DFT results

Crystal  Symmetry  System  Functional  Result
Sc2SeS2  Immm  P on S's site  r2SCAN, against HSE06's band edges  defect's donor level, below the conduction-band bottom 1.52 eV; defect's deepest level, from the nearer band edge 0.62 eV; defect's acceptor level, above the valence-band top 0.62 eV; defect's classical barrier to capture 0.60 eV; peak energy of the acceptor's emission 1.05 eV
KCuMgSnS4  P31  Ni-on-Cu substitution (Ni(Cu))  r2SCAN, against HSE06's band edges  defect's donor level, below the conduction-band bottom 1.23 eV; defect's acceptor level, above the valence-band top 2.25 eV; defect's deepest level, from the nearer band edge 1.07 eV; peak energy of the acceptor's emission 0.95 eV; defect's classical barrier to capture 0.82 eV
AlTiPN4  R3  Fe-on-Al substitution (Fe(Al))  r2SCAN, against HSE06's band edges  defect's donor level, below the conduction-band bottom 2.96 eV; defect's acceptor level, above the valence-band top 2.06 eV; depth of Fe's deepest level 1.12 eV
calcium ferrite-type CaAl2O4  -  N-on-O substitution (N(O))  r2SCAN, against HSE06's band edges  defect's donor level, below the conduction-band bottom 5.82 eV; defect's acceptor level, above the valence-band top 2.41 eV; depth of N's deepest level 2.41 eV
Al2HfO5  Pbam  interstitial Cu  r2SCAN, against HSE06's band edges  defect's donor level, below the conduction-band bottom 1.18 eV; defect's acceptor level, above the valence-band top 4.70 eV; defect's deepest level, from the nearer band edge 1.64 eV
SrAgCuSiTe4  I-4  interstitial H (H(i))  r2SCAN, against HSE06's band edges  defect's donor level, below the conduction-band bottom 0.89 eV; defect's acceptor level, above the valence-band top 0.39 eV; defect's deepest level, from the nearer band edge 0.39 eV; formation energy of interstitial H⁺ at the valence-band top 1.24 eV
Li2Ca2Sn2Te5  P-3m1  interstitial H (H(i))  r2SCAN, against HSE06's band edges  defect's donor level, below the conduction-band bottom 0.81 eV; defect's acceptor level, above the valence-band top 0.40 eV; defect's deepest level, from the nearer band edge 0.40 eV; formation energy of interstitial H⁺ at the valence-band top, from H2 gas 1.45 eV
WAs2S2  Pc  interstitial H (H(i))  r2SCAN+rVV10, against HSE06's band edges  defect's donor level, below the conduction-band bottom 0.57 eV; defect's acceptor level, above the valence-band top 0.67 eV; defect's deepest level, from the nearer band edge 0.57 eV; formation energy of interstitial H⁺ at the valence-band top 1.04 eV
BeCO3 (beryllium carbonate)  P4122  interstitial Cl (Cl(i))  r2SCAN, against HSE06's band edges  defect's donor level, below the conduction-band bottom 6.12 eV
CsSbSe2  P21/c  Sn on Sb's site  r2SCAN, against HSE06's band edges  defect's donor level, below the conduction-band bottom 1.16 eV; defect's acceptor level, above the valence-band top 0.90 eV; defect's deepest level, from the nearer band edge 0.90 eV
MgZn2S3  Cmc21  Cu on Zn's site  r2SCAN, against HSE06's band edges  defect's donor level, below the conduction-band bottom 3.43 eV; defect's deepest level, from the nearer band edge 1.41 eV; height of Cu's acceptor level above the valence-band top 1.41 eV
BeGaAsTe  R3m  interstitial H  r2SCAN+rVV10, against HSE06's band edges  defect's donor level, below the conduction-band bottom 0.86 eV; defect's acceptor level, above the valence-band top 0.88 eV; defect's deepest level, from the nearer band edge 0.86 eV; formation energy of interstitial H⁺ at the valence-band top 1.22 eV
Na8TiSb4  Fd-3m  interstitial H (H(i))  r2SCAN, against HSE06's band edges  defect's donor level, below the conduction-band bottom 1.12 eV; defect's acceptor level, above the valence-band top 0.53 eV; defect's deepest level, from the nearer band edge 0.53 eV; formation energy of interstitial H⁺ at the valence-band top, from H2 gas 0.91 eV
Al2GeO5  P-1  interstitial F (F(i))  r2SCAN, against HSE06's band edges  defect's donor level, below the conduction-band bottom 3.55 eV; defect's acceptor level, above the valence-band top 2.51 eV; defect's deepest level, from the nearer band edge 2.51 eV
Ba3SnO4  Pmn21  interstitial H (H(i))  r2SCAN, against HSE06's band edges  defect's donor level, below the conduction-band bottom 1.14 eV; defect's deepest level, from the nearer band edge 1.14 eV; defect's acceptor level, above the valence-band top 1.76 eV; formation energy of interstitial H⁺ at the valence-band top -1.25 eV
BeAl2SiN4  I-4  interstitial Co (Co(i))  r2SCAN, against HSE06's band edges  defect's donor level, below the conduction-band bottom 1.20 eV; defect's acceptor level, above the valence-band top 3.98 eV; defect's deepest level, from the nearer band edge 1.39 eV